DFT results

According to r2SCAN+rVV10, the (1 0 0) facet of α-CF₄ has a surface formation energy of 0.1 J m⁻².

According to r2SCAN, the (010) surface of Sc2SeS2 (Immm) has a surface formation energy of 0.5 J m⁻².

At the r2SCAN+rVV10 level, the (0 1 0) facet of Ge₂Se (#63) shows a surface formation energy of 0.2 J m⁻².

According to r2SCAN, the (1 1 2) facet of CuAu-I-type GaSb₀.₅As₀.₅ has a surface formation energy of 0.6 J m⁻².

At the r2SCAN level, the (111) surface of Ca3Ge2O7 (Cmc21) shows a surface formation energy of 1.1 J m⁻².

According to r2SCAN, the (1 0 2) facet of La₂Pd₃Si (#25) has a surface formation energy of 0.9 J m⁻².

At the r2SCAN+rVV10 level, the (1 1 0) facet of BiNiTe (#198) (non-spin-polarized) shows a surface formation energy of 0.8 J m⁻².

According to r2SCAN, the (1 1 0) facet of Cu₂MgSe₄Si (#31) has a surface formation energy of 0.3 J m⁻².

At the r2SCAN+D4 level, the (0001) facet of Bi₈S₃ (#166) shows a surface formation energy of 0.2 J m⁻².

According to r2SCAN, the (3 1 0) facet of cubic antiperovskite Ca₃NP has a surface formation energy of 1.0 J m⁻².

According to r2SCAN, the (1 1 2) facet of CuO₄Ru (#30) has a surface formation energy of 0.9 J m⁻².

At the r2SCAN level, the (0001) facet of C₂Ga₂Mo₃Ta (#156) shows a surface formation energy of 2.4 J m⁻².

At the r2SCAN+rVV10 level, the (0 0 1) facet of LaSbTe (#129) shows a surface formation energy of 0.5 J m⁻².

According to r2SCAN, the (20-21) facet of BaCa₂P₂ (#164) has a surface formation energy of 0.7 J m⁻².

At the r2SCAN level, the (0001) facet of B₂Fe₇Sc₃ (#166) shows a surface formation energy of 2.4 J m⁻².

At the r2SCAN level, the (1 1 0) facet of O₁₁U₂V₂ (#14) (remark: may be polar) shows a surface formation energy of 0.4 J m⁻².

At the r2SCAN level, the (110) surface of Fe2CoGa (F-43m) shows a surface formation energy of 1.9 J m⁻².

At the r2SCAN level, the (0 1 1) facet of Ag₂BaTe₂ (#62) shows a surface formation energy of 0.4 J m⁻².

According to r2SCAN, the (0 1 1) facet of AlGaO₃ (#33) (remark: may be polar) has a surface formation energy of 1.3 J m⁻².

According to r2SCAN+rVV10, the (21-30) facet of hexagonal TeZn (#186) has a surface formation energy of 0.4 J m⁻². When TeZn (F-43m) is measured, the surface energy is 0.56 J/m² ((110) face, fracture energy, fracture experiments).

According to r2SCAN+rVV10, the (1 0 -1) facet of HgIn₂Te₂ (#11) (remark: perhaps lowered by a distortion) has a surface formation energy of 0.4 J m⁻².

According to r2SCAN+rVV10, the (10-14) facet of Br₃InSn (#161) has a surface formation energy of 0.1 J m⁻².

According to r2SCAN, the (1 0 0) facet of Al₄Sr₃Zn (#59) has a surface formation energy of 0.8 J m⁻².

According to r2SCAN+rVV10, the (1 1 0) facet of CuIn₂Se₄ (#227) has a surface formation energy of 0.4 J m⁻².